Simulation summary

Q: What does a mean-field microkinetic model on optB88-vdW//rev-vdW-DF2 (worse than guessing on published processes) give for thermal ALD of Al3Ti on Al-terminated Al3Ti(110) using TiCl4 and then Al(C2H5)3 (doses: 10 Pa for 2 s then 100 Pa for 10 s, with 5 s purges) (remark: this model missed its lab check; saturation is unsure, as dense layers rebuild the surface; no growth of Al3Ti, with solid TiC favoured; that may be false, as this functional puts deposition too far uphill; not yet steady)?
A: The net Al gain per ALD cycle at a substrate temperature of 100 °C is -0.021 atoms/nm² and the net Ti gain per ALD cycle at a substrate temperature of 100 °C is 0.017 atoms/nm².

Task: estimate the r²SCAN result for Hf solute at the Σ9(221)[1-10] STGB in bcc Mo (solute swapped for a Mo atom 3.2 Å from the plane of the boundary, one per 0.89 nm² of boundary area) (remark: this method missed its lab check).
Answer: segregation energy from substitutional solution in bulk molybdenum (negative when the solute is bound) -0.01 eV

Q: What does G0W0@ωB97X-D3(BJ)//ωB97X-D3(BJ) give for gaseous Si(OEt)2 (name: diethoxosilicon)?
A: The ionization energy of occupied level 7, counted from the highest, degenerate levels grouped is 14.1 eV, the ionization energy of occupied level 8, counted from the highest, degenerate levels grouped is 14.5 eV, the ionization energy of occupied level 9, counted from the highest, degenerate levels grouped is 14.9 eV, the ionization energy of occupied level 10, counted from the highest, degenerate levels grouped is 16.0 eV, the ionization energy of occupied level 11, counted from the highest, degenerate levels grouped is 16.3 eV and the ionization energy of occupied level 12, counted from the highest, degenerate levels grouped is 16.7 eV.

Task: estimate the r²SCAN result for the 12 O atoms (those within 4 Å of the defect) at interstitial H (charge -1; as H on metal; nearest metals Ga at 1.5 Å, Ga at 2.4 Å, Ga at 2.8 Å, Ga at 3.1 Å and Ga at 3.3 Å) in amorphous In-Ga-Zn oxide (In:Ga:Zn = 2:3:1) (remark: not checked against measurements; a learned potential made the glass; usually not the lowest form at this charge; includes a lasting rearrangement of the glass; without the cell's charged background, about 0.2 eV higher per unit of positive charge).
Answer: initial-state contribution to the mean oxygen 1s binding-energy shift from the same atoms in the absence of the defect -0.19 eV

Q: What does PBEsol on r2SCAN geometries give for Ti substituting for Ta (Ti_Ta) in Ta4N3 in I4/mmm (B1-derived structure with ordered vacancies, energetically preferred inequivalent site) (remark: not checked against measurements)?
A: The Ti impurity formation energy, referenced to bulk Ti and bulk Ta is -1.40 eV.

Q: What does HISS give for interstitial O near the SiO2/4H-SiC interfaces on both polar faces (SiO2/4H-SiC interface 1 (Si face, (0001)), 7.2 Å into the 4H-SiC, bonded to 1 C and 2 Si for q = +2, to 4 Si for q = -2) (remark: one site in one model; one charge is only metastable; its depth differs with its charge; the same calculation in HSE06 missed its lab check)?
A: The (+2/+1) charge transition level above the VBM of 4H-SiC is -0.13 eV.

Q: What does rev-vdW-DF2 give for solid Ni(C7H18P2)2 (C7H18P2 has SMILES CP(C)CCCP(C)C) (molecular crystal, space group C2/c, 2 formula units per primitive cell)?
A: The crystal density is 1.281 g/cc and the unit-cell length along the unique axis is 9.628 angstrom.

Task: estimate the optB88-vdW//rev-vdW-DF2 result for the reaction Ni(iPr-amd)2(g) + 3 Al(C2H5)3(g) → NiAl(s) + 2 Al(iPr-amd)(C2H5)2(g) + 5 C2H4(g) + 5/2 H2(g) (iPr-amd: N,N'-diisopropylacetamidinate) (remark: this method missed its lab check, putting depositions too far uphill).
Answer: electronic reaction energy ΔEr -1.28 eV, reaction free energy at 200 °C with each gas at 1 bar -5.25 eV, reaction free energy at 300 °C with each gas at 1 bar -5.94 eV and reaction free energy at 400 °C with each gas at 1 bar -6.62 eV

Q: What does r²SCAN give for a pair made of Mg substituting for Al and Si substituting for Al (Mg_Al–Si_Al) in α-Al2O3 (q = 0) (remark: such values missed their lab check, which had only other elements)?
A: The initial-state chemical shift of the Al 2p binding energy with respect to the defect-free host, averaged over 2 atoms located 2.8 Å from the center of the defect is 0.01 eV and the initial-state chemical shift of the Al 2p binding energy with respect to the defect-free host, averaged over 3 atoms located 2.9 Å from the center of the defect is 0.03 eV.

Task: estimate the r2SCAN ΔSCF on HSE06 geometries result for a Si atom (bonded to 4 O at 1.60 to 1.64 Å; 7.4 Å from the defect's centre; 1.5 Å into the amorphous SiO2 from the other interface) at interstitial H (charge +1; 5.7 Å into the amorphous SiO2 from the interface) in a stack of bilayer of a-HfO2 on top of a-SiO2 (remark: atoms' shifts narrowly missed their lab check; one small model of the interface; the frozen core made Si's shifts 12% too large in test molecules).
Answer: Si 2p chemical shift from the average binding energy in the bulk-like region of the amorphous SiO2 in the absence of the defect 0.04 eV

Q: What does HSE06 on r2SCAN geometries give for an In atom (bonded to 6 O; to 7 O without the defect; 3.52 Å from the defect) at interstitial H (charge -1; as H on metal; nearest metals Zn at 1.7 Å, Zn at 1.7 Å, In at 3.2 Å, In at 3.2 Å and Zn at 3.5 Å) in amorphous indium gallium zinc oxide with an atomic ratio of In:Ga:Zn = 2:1:2 (remark: such values missed their lab check, which had only other elements; a learned potential made the glass; usually not the lowest form at this charge)?
A: The ¹¹⁵In quadrupole coupling C_Q (eQV_zz/h) is -204 MHz.

Task: estimate the PBEsol on HSE06 geometries result for a pair made of C substituting for O and S substituting for O (C_O–S_O) in monoclinic HfO2 (charge -1, spin 1/2, on the O site with 4 Hf at a mean 2.20 Å and the O site with 3 Hf at a mean 2.08 Å, about C1 symmetry, nucleus: S with 4 Hf at 2.37 to 3.02 Å, 1 C at 2.39 Å and 1 O at 2.70 Å, part of the defect, 2.39 Å from the atom with the most spin) (remark: this charge is never the stable one).
Answer: Voronoi atomic spin population ρ 0.227 electrons

Task: estimate the DD-r2SCAN result for Zr on Ga's site next to a vacancy of O in beta-Ga2O3 in C2/m (on the Ga site with 6 O neighbours at a mean 2.00 Å and the O site with 3 Ga neighbours at a mean 1.87 Å, net spin 1 μB at charge +2 and 0 μB at charge +1, in a metastable form at charge +2) (remark: one charge is never the lowest (negative U); the pair isn't bound at some charges; such values missed their lab check).
Answer: vertical optical emission energy, conduction band to defect, charge +2 before capture 1.66 eV and E_abs for electron photoemission to the conduction band from q = +1 (vertical) 4.62 eV

Q: What does r2SCAN+rVV10 give for the reaction HBr(g) → HBr(surface, split or whole) on pristine (2×2) adatom–rest-atom Si(111) slab after HBr adsorption at 7.8 per nm² (surface unit cell of 1.53 nm²) (remark: this method missed its lab check on metals; a rebuilt layer, which a real surface needn't reach)?
A: The mean ΔE_rxn from zero up to this coverage is -1.85 eV and the average reaction energy from 5.9 per nm² to this coverage is -0.46 eV.

Q: What does r²SCAN give for Cl on O's site in monoclinic ZrO2 in P21/c (on the O site with 3 Zr neighbours at a mean 2.09 Å, net spin 1 μB at charge +2 and 0 μB at charge +1) (remark: one charge is never the lowest (negative U); one charge would lose its carrier to a band; from an extrapolated curve; such values missed their lab check)?
A: The E_rel (q = +2, from the q = +1 geometry) is 0.80 eV and the dimensionless Huang–Rhys coupling constant S for the defect relaxing in charge state +2 from its charge +1 geometry is 27.

Q: What does r2SCAN+rVV10 with HSE06 band edges give for the Pd interstitial (Pd_i) in hexagonal CdSe (remark: a lower state may be missing; a further charge may be stable; a charge may not be stable)?
A: The maximum stable charge state, q_max is 2 e.

Q: What does r²SCAN give for bromine trapped by the aluminum vacancy in ScAl3 in Pm-3m (Br coordinated by 4 Sc and 8 Al)?
A: The shortest bromine-scandium distance is 2.88 angstrom, the shortest bromine-aluminum distance is 3.02 angstrom and the distance from Br to the nearest ideal Al lattice site (vacant) is 0.00 angstrom.

Task: estimate the optB88-vdW//rev-vdW-DF2 result for the reaction CoCp(CO)* → Co(Cp)* + CO* on Co(0001) (remark: the same calculation in rev-vdW-DF2 missed its lab check).
Answer: ETS − EIS, with the adsorbed reactant as initial state 0.29 eV

Q: What does RPBE give for interstitial O at the Σ5 (210)[001] symmetric tilt grain boundary in fcc Cu (one O atom per 0.14 nm² of boundary, pulled along its normal at 0 K with the lateral lattice held, 30-site bicrystal 3.6 Å across at its narrowest with boundaries 12 Å apart, strain counted from the clean bicrystal's length, tension positive) (remark: a rearranged structure's, as it has already given way in part)?
A: The tensile stress at 18% strain is 7.4 GPa, the tensile stress at 21% strain is 7.0 GPa and the tensile stress at 24% strain is 8.8 GPa.

Q: What does HISS give for an O vacancy near the interface of Hf0.5Zr0.5O2 on SiO2 on Si(001) (depth 0.1 Å in the amorphous Hf0.5Zr0.5O2, from interface 2 (the first interface between SiO2 and Hf0.5Zr0.5O2)) (remark: one site in one model; one charge is only metastable; the glass itself may hold the carrier; the defect moves or rebonds away from this site; includes a wider rearrangement of the stack; a lower structure may be missing; the same calculation in HSE06 missed its lab check)?
A: The trap energy ET − EV for the +2/+1 transition, referenced to the Si valence band is 1.47 eV.

Q: What does r2SCAN ΔSCF give for a pair made of N substituting for O and Ta substituting for Hf (N_O–Ta_Hf) in ordered Hf0.5Zr0.5O2 in Pc (polar orthorhombic phase, Hf and Zr in alternate (001) planes, charge +2, on the O site with 2 Hf at 2.04 to 2.13 Å and 1 Zr at 2.17 Å, atom: Ta with 6 O at 1.97 to 2.10 Å and 1 N at 2.13 Å, part of the defect) (remark: such values missed their lab check, which had only other elements; the frozen core may make Ta's shifts 10 to 20% too large)?
A: The Ta 4f core-level binding energy shift relative to substitutional Ta on the Hf site in charge state +1 is -0.05 eV, the Ta 4f initial-state CLS vs. Ta_Hf (q = +1) is -0.05 eV and the final-state component of the Ta 4f CLS (vs. Ta_Hf with q = +1) is 0.00 eV.

Task: estimate the RPBE at r2SCAN's lattice result for a pair made of an O vacancy and the H interstitial (V_O–H_i) in hexagonal GeO2 (charge +1, C1 symmetry, local vibrational mode: the highest of 4, mainly a stretch of O-H) (remark: rough, as the stretch pulls hard on its neighbours).
Answer: harm. freq. 3157 1/cm

Task: estimate the r²SCAN result for Ag on V's site in V2AlC in P63/mmc (remark: not checked against measurements).
Answer: Ag impurity formation energy, referenced to bulk Ag and bulk V 3.60 eV

Q: What does r2SCAN+rVV10//rev-vdW-DF2 give for Ru(chd) adsorbed on Ru(10-15) precovered with 11.8 O per nm² (1.35 nm² cell, chd: 1,3-cyclohexadiene) (remark: the same calculation in rev-vdW-DF2 missed its lab check on clean surfaces; the layer rearranges into a higher form than its reference, and a lower one may exist; the search may have missed a lower arrangement of the layer)?
A: The E_f [reference phases: Ru(s), CH4(g), H2(g)] is 5.81 eV.

Q: What does r²SCAN give for a freestanding 0.76-nm-thick (111)-oriented thin film of CoSi in P2_13 (O-covered top face (3 atoms per nm², ordered), Co termination cut 0.71 Å above the next Si layer, opposite face unlike it, 12 atomic planes, current along [1-21] at 300 K) (remark: not checked against measurements; magnetic here, unlike the bulk, perhaps spuriously; functionals differ widely on its moments; very sensitive to the Fermi level)?
A: The ballistic conductance per unit width at E − EF = -0.2 eV is 1.57 G₀/nm, the ballistic conductance per unit width at E − EF = -0.1 eV is 1.80 G₀/nm, the ballistic conductance per unit width at E − EF = +0.1 eV is 1.09 G₀/nm and the ballistic conductance per unit width at E − EF = +0.2 eV is 1.65 G₀/nm.

Q: What does LC-ωPBE-D3(BJ)/SMD//B3LYP-D4 give for aqueous-phase Si–N bond cleavage by H2O in the silicon nitride model cluster SiF3-N(SiH3)2 (no additional explicit waters, 1 M etchant, associative pathway) (remark: this method missed its lab check)?
A: The Gibbs free energy of the product complex relative to the separated reactants at 25 °C is -8.4 kJ mol⁻¹.

Q: What does r2SCAN on HSE06 geometries give for a pair made of Si substituting for Ga and the H interstitial (Si_Ga–H_i) in GaAs (charge +1, spin 1/2, about C3v symmetry, nucleus: Si with 1 H at 1.54 Å and 3 As at 2.36 Å, part of the defect, 3.4 Å from the atom with the most spin) (remark: this charge is never the stable one; the isotropic part lacks core polarization)?
A: The ²⁹Si Fermi contact term is -254 MHz and the ²⁹Si anisotropic hyperfine parameter b (with A∥ = a + 2b) is -27.2 MHz.

Task: estimate the transition-state theory on ωB97M-V//r2SCAN+rVV10 result for the reaction H* + H* → H2(g) (recombinative desorption) at two bonded surface atoms (Al-H and As-H) on otherwise bare GaAs(110) (surface cell area 1.35 nm²) (remark: r2SCAN+rVV10 missed its lab check on barriers; a higher saddle may lie on the way).
Answer: base-10 logarithm of the barrier-crossing rate constant in s⁻¹ at 400 °C 2.2, base-10 logarithm of the barrier-crossing rate constant in s⁻¹ at 550 °C 4.2 and base-10 logarithm of the barrier-crossing rate constant in s⁻¹ at 700 °C 5.6

Q: What does ωB97M-V/SMD//B3LYP-D4 give for acid hydrolysis of the Si–O bond in the SiO2 cluster model Si(OH)F2-OSiH3 by aqueous H3O⁺ (etchant 1 mol dm⁻³, 1 additional explicit solvent water, associative mechanism) (remark: this method missed its lab check; with so few waters the separated reactants lie too high, so the etchant seems too reactive)?
A: The electronic energy ΔE of the prereaction complex referenced to the free reactants is -23.1 kJ mol⁻¹, the electronic energy of TS1 (Si–O bond formation) relative to the isolated reactants is 3.0 kJ mol⁻¹, the first-intermediate (adduct) electronic energy relative to the free reactants is -2.3 kJ mol⁻¹, the second-step (H transfer) transition-state electronic energy relative to the reactants at infinite separation is 38.8 kJ mol⁻¹, the electronic energy of the second intermediate (adduct) relative to the isolated reactants is 21.2 kJ mol⁻¹ and the electronic energy of TS3 (Si–O bond cleavage and H transfer) relative to separated reactants is 28.3 kJ mol⁻¹.

Q: What does transition-state theory on r2SCAN+rVV10 give for the etch step (*O)2Si(OH)2 + HF(g) + NH3(g) → (*O)SiF(OH)2 + *OH + NH3(g) (HF breaking the Si-O back bond, with NH3 as the proton's relay) on α-quartz SiO2(0001) with 9.7 geminal silanols per nm² (1.44 nm² cell) (remark: this method missed its lab check on barriers; a lower path may exist; the products lie above the transition state)?
A: The log10 of the rate constant (s⁻¹) from the adsorbed state at 25 °C is -13.0, the log10 of the rate constant (s⁻¹) from the adsorbed state at 250 °C is -2.0 and the log10 of the rate constant (s⁻¹) from the adsorbed state at 600 °C is 3.9.

Task: estimate the ωB97X-D3(BJ) result for the gas-phase adduct of Sc(OH)Br2 with H2O preceding protonolysis to Sc(OH)2Br and HBr (multiplicity = 1).
Answer: entropy relative to the separated reactants at 298 K and 1 bar -132.5 J/(mol K) and Hirshfeld fragment charge (first reactant) -0.25 e

Q: What does HSE give for a regular Si-N bond near the interface of Si4O5N2 on Si(001) (0.9 Å into the Si from interface 1, total charge 0, reaction: Si-N + H2 → Si-H + H-N) (remark: one path at one site in one model; not checked against measurements)?
A: The activation energy of the forward reaction is 1.44 eV, the barrier height for the reverse reaction is 2.22 eV and the energy difference between final and initial states, E_f − Ei is -0.78 eV.